We ran PBEsol ΔSCF on r²SCAN+rVV10 geometries on a C atom (in a molecule with no bond to the surface; bonded to 2 H, C and Si) of intact adsorbed Si(nPr)Cl3 on pristine Cu(111) (surface concentration Γ = 1.14 nm⁻²) (remark: not checked against measurements; at best metastable, as a reacted form is lower) and found that its core-level C 1s binding-energy shift (relative to C bonded to 2 H, C and Si in gaseous Si(nPr)Cl3, after adding the adsorbate-free surface's work function) is -1.24 eV.

We ran r²SCAN ΔSCF on r²SCAN+rVV10 geometries on a C atom (in C9H17N2Zr; bonded to 3 H and N; one of 4 alike) of the adsorbed product of the step Si-H* + ZrCp(NMe2)3 → Si-Zr(C5H5)(NMe2)2* + HNMe2 on hydrogen-passivated Si(100)-2×1 surface with a single H on every dimer atom (surface concentration Γ = 0.85 nm⁻²) (remark: not checked against measurements; the product may have lower forms) and found that its C 1s XPS peak shift on the binding-energy scale, referenced to the C site bonded to 3 H and N in the gas-phase ZrCp(NMe2)3 precursor is -0.25 eV, its initial-state part of the C 1s shift (relative to C bonded to 3 H and N in gaseous ZrCp(NMe2)3) is 0.97 eV and its screening part of the C 1s XPS binding-energy shift relative to C bonded to 3 H and one N in gas-phase CpZr(NMe2)3 is -1.22 eV.

When a C atom (bonded to 2 C and N, and to Ta of the surface) of intact adsorbed aniline on pristine Ta(110) (surface concentration Γ = 0.81 nm⁻²) is calculated with RPBE ΔSCF on r²SCAN+rVV10 geometries (remark: not checked against measurements), the core-level C 1s binding-energy shift (relative to C bonded to N and 2 C in gaseous aniline, after adding the adsorbate-free surface's work function) is -0.54 eV.

We ran HSE06 ΔSCF on r²SCAN+rVV10 geometries on a C atom (in C2H5O; bonded to 2 H, O and C) of the adsorbed product of the step OH* + EtOH → OEt* + H2O on hydroxylated β-Ga2O3(010), with 5.8 terminal OH and 5.8 bridging OH per nm² (coverage 0.73 per nm²) (remark: not checked against measurements; the product may have lower forms) and found that its C 1s CLS relative to the free EtOH molecule, C bound to 2 H, O and C is -1.39 eV.

We ran PBEsol ΔSCF on r²SCAN+rVV10 geometries on a C atom (in C2H2; bonded to H and C, and to C of the surface) of reacted C2H2 (turned into C3H5 (with CH3 from the slab, on Si)) on (101) surface of α-cristobalite SiO2 bearing 2.4 trimethylsiloxy and 2.4 OH groups per square nanometer (surface concentration Γ = 0.61 nm⁻²) (remark: not checked against measurements; one of several forms of this termination; other products may be lower) and found that its C 1s CLS vs. gaseous C2H2 (C site bonded to H and C) is -2.19 eV.

We ran HSE06 ΔSCF on r²SCAN+rVV10 geometries on a C atom (in a molecule with no bond to the surface; bonded to 3 H and C; one of 12 alike) of intact adsorbed Hf(OtBu)4 on β-Si3N4(0001) with 6.0 NH2 and 6.0 NH per nm² (coverage 0.67 per nm²) (remark: not checked against measurements) and found that its core-level C 1s binding-energy shift (relative to C bonded to 3 H and C in gaseous Hf(OtBu)4) is -0.69 eV.

When a C atom (bonded to H, 2 C and Ni) of intact adsorbed NiCp2 on pristine Mo(110) (surface concentration Γ = 0.89 nm⁻²) is calculated with r²SCAN ΔSCF on r²SCAN+rVV10 geometries (remark: not checked against measurements; partly dissociated, with a bond stretched by over 18%; at best metastable, as a reacted form is lower), the XPS chemical shift of C 1s vs. C bonded to 4 H in CH4(g) (adsorbate-free surface work function added) is -2.11 eV, the initial-state C 1s binding energy shift (vs. C bound to 4 H in gaseous CH4, work function of the adsorbate-free surface added) is 2.17 eV and the final-state (FS) term of the C 1s CLS (ref. C bound to 4 H in CH4 gas, adsorbate-free surface WF added) is -4.28 eV.

We ran r²SCAN ΔSCF on r²SCAN+rVV10 geometries on a C atom (bonded to O, and to Zr of the surface) of intact adsorbed CO on monoclinic ZrO2(-111) hydroxylated to 4.5 bridged OH groups/nm² (surface concentration Γ = 0.75 nm⁻²) (remark: not checked against measurements; less sure, as electrons probably drifted into a level that the hole pulls down) and found that its C 1s binding energy shift relative to C bonded to O in gas-phase CO is -3.15 eV and its final-state relaxation contribution to the C 1s chemical shift from carbon bonded to oxygen in the free CO molecule is -3.78 eV.

When a C atom (bonded to H, 2 C and Mg; one of 3 alike) of intact adsorbed MgCp2 on clean (-111)-oriented monoclinic HfO2 surface (surface concentration Γ = 0.76 nm⁻²) is calculated with r²SCAN ΔSCF on r²SCAN+rVV10 geometries (remark: not checked against measurements; partly dissociated, with a bond stretched by over 18%), the C 1s XPS chemical shift vs. C bonded to H, 2 C and Mg in gaseous Cp2Mg is -0.69 eV, the ΔEi of the C 1s level w.r.t. C bonded to H, 2 C and Mg in gaseous MgCp2 is 0.59 eV and the final-state component of the C 1s core-level shift (CLS) vs. C bonded to H, 2 C and Mg in gas-phase magnesocene is -1.28 eV.

When a C atom (bonded to 2 H, O and C; one of 4 alike) of intact adsorbed Hf(OEt)4 on amorphous Al2O3 with 7.2 OH groups/nm² (surface concentration Γ = 0.45 nm⁻²) is calculated with HSE06 ΔSCF on r²SCAN+rVV10 geometries (remark: not checked against measurements; one small patch, and a learned potential made the glass; the surface is metastable, as it has a lower form; a bond of the surface opens), the core-level C 1s binding-energy shift (relative to C bonded to 2 H, O and C in gaseous Hf(OEt)4) is -1.02 eV.

When a C atom (bonded to 4 Si at 1.83 to 1.90 Å; 3.1 Å from the defect's centre; 2.2 Å into the 4H-SiC from the interface) at Si on C's site (charge 0; 3.7 Å into the 4H-SiC from the interface) in a stack of SiO2/4H-SiC(11-20) stack is calculated with HSE06 ΔSCF (remark: atoms' shifts narrowly missed their lab check; one small model of the interface), the EB(C 1s) − ⟨EB⟩(C 1s inside defect-free 4H-SiC) is -0.01 eV.

When a C atom (bonded to 3 H and B, and to Ti of the surface; one of 2 alike) of intact adsorbed BMe3 on bare (001) surface of C54-TiSi2 (surface concentration Γ = 0.64 nm⁻²) is calculated with PBEsol ΔSCF on r²SCAN+rVV10 geometries (remark: not checked against measurements; the thin slab distorts; the surface is metastable, as it has a lower form; a bond of the surface opens), the core-level C 1s binding-energy shift (relative to C bonded to 3 H and B in gaseous BMe3, after adding the adsorbate-free surface's work function) is -1.79 eV.

When Sc on Si's site next to interstitial H in 4H-SiC [P63mc] (4H polytype, charge 0, on the Si site with 4 C at 1.88 to 1.89 Å, atom: C with 1 H at 1.08 Å, 3 Si at 1.90 to 1.91 Å and 1 Sc at 2.16 Å, 1.1 Å from the defect) is calculated with HSE06 ΔSCF on r²SCAN geometries (remark: such values missed their lab check; it made C-H's shift too negative), the carbon 1s core-electron binding energy minus its value at the same site in the defect-free lattice is 0.59 eV and the C 1s core-level binding energy shift relative to the average over C sites in the perfect crystal is 0.56 eV.

When a C atom (in C9H21O3Ti; bonded to H, O and 2 C; one of 3 alike) of the adsorbed product of the step N-H* + Ti(OiPr)4 → N-Ti(OiPr)3* + iPrOH on TiN(111) with a complete NH monolayer at the would-be N positions (surface concentration Γ = 1.08 nm⁻²) is calculated with r²SCAN ΔSCF on r²SCAN+rVV10 geometries (remark: not checked against measurements; an idealized termination; the product may have lower forms; the hole is probably overscreened in this small cell), the core-level C 1s binding-energy shift (relative to C bonded to H, O and 2 C in gaseous Ti(OiPr)4, after adding the adsorbate-free surface's work function) is -1.42 eV and the final-state (screening) part of the C 1s shift (relative to C bonded to H, O and 2 C in gaseous Ti(OiPr)4, after adding the adsorbate-free surface's work function) is -1.28 eV.

When a C atom (in C2H5; bonded to 3 H and C, and to Co of the surface) of the adsorbed product of the step ZnEt* → Zn* + Et* (earlier: ZnEt2 dissociates at its bond to Et) on pristine Co(0001) (surface concentration Γ = 1.19 nm⁻²) is calculated with PBEsol ΔSCF on r²SCAN+rVV10 geometries (remark: not checked against measurements; the product may have lower forms), the ΔBE (C 1s, adsorbate-free surface WF added) vs. C bonded to 3 H and C in DEZn gas is -0.55 eV.

We ran r²SCAN ΔSCF on r²SCAN+rVV10 geometries on a C atom (bonded to 2 O, and to Al of the surface) of intact adsorbed CO2 on pristine Al(111) (surface concentration Γ = 0.91 nm⁻²) (remark: not checked against measurements; at best metastable, as a reacted form is lower) and found that its XPS chemical shift of C 1s vs. C bonded to 2 O in CO2(g) (adsorbate-free surface work function added) is -7.63 eV, its initial-state C 1s binding energy shift (vs. C bound to 2 O in gaseous CO2, work function of the adsorbate-free surface added) is -1.43 eV and its final-state (FS) term of the C 1s CLS (ref. C bound to 2 O in CO2 gas, adsorbate-free surface WF added) is -6.20 eV.

When a C atom (bonded to 3 H and C; one of 4 alike) of intact adsorbed Si(OEt)4 on clean (110)-oriented GaAs surface (surface concentration Γ = 0.74 nm⁻²) is calculated with r²SCAN ΔSCF on r²SCAN+rVV10 geometries (remark: not checked against measurements), the C 1s core-level shift (CLS) relative to C bonded to 3 H and C in gas-phase Si(OEt)4 is 0.01 eV, the initial-state part of the C 1s shift (relative to C bonded to 3 H and C in gaseous Si(OEt)4) is 1.39 eV and the final-state (screening) part of the C 1s shift (relative to C bonded to 3 H and C in gaseous Si(OEt)4) is -1.38 eV.

We ran HSE06 ΔSCF on r²SCAN+rVV10 geometries on a C atom (bonded to H, 2 C and Pt) of intact adsorbed Pt(MeCp)Me3 on clean Ge(100)-p(2×2) surface with asymmetric dimers (surface concentration Γ = 0.78 nm⁻²) (remark: not checked against measurements; partly dissociated, with a bond stretched by over 18%; at best metastable, as a reacted form is lower; less sure, as electrons probably drifted into a level that the hole pulls down) and found that its core-level C 1s binding-energy shift (relative to C bonded to H, 2 C and Pt in gaseous Pt(MeCp)Me3, 1.42, 1.43 and 2.33 Å from its heavy neighbours) is -0.91 eV.

When a C atom (in C4H9O; bonded to 3 H and C; one of 3 alike) of reacted tBuOH (split into C4H9O (on Si) and H (on Ge)) on Si0.5Ge0.5(100)-(2×1), with one H on each dimer atom (coverage 0.82 per nm²) is calculated with HSE06 ΔSCF on r²SCAN+rVV10 geometries (remark: not checked against measurements; one random arrangement of the alloy; other products may be lower), the core-level C 1s binding-energy shift (relative to C bonded to 3 H and C in gaseous tBuOH) is -1.01 eV.

We ran RPBE ΔSCF on r²SCAN+rVV10 geometries on a C atom (bonded to H, 2 C and Ru; one of 5 alike) of intact adsorbed Ru(EtCp)2 on pristine Ru(0001) (surface concentration Γ = 0.99 nm⁻²) (remark: not checked against measurements; at best metastable, as a reacted form is lower; the hole is probably overscreened in this small cell; a charge-transfer final state, so the main line may lie higher) and found that its core-level C 1s binding-energy shift (relative to C bonded to H, 2 C and Ru in gaseous Ru(EtCp)2, a mean over 5 such atoms, after adding the adsorbate-free surface's work function) is 0.35 eV.